DFT results

HSE06 gives a Si vacancy near the interface of SiO2 on the (0001) and (000-1) faces of 4H-SiC (3.2 Å into 4H-SiC from interface 1 (Si face, (0001), 4H-SiC/SiO2), site bonded to 4 C) (remark: one site in one model; this method missed its lab check) a transition level above valence band of amorphous SiO2 (-2/-3) of 4.88 eV and a transition level below conduction band of amorphous SiO2 (-2/-3) of 2.59 eV.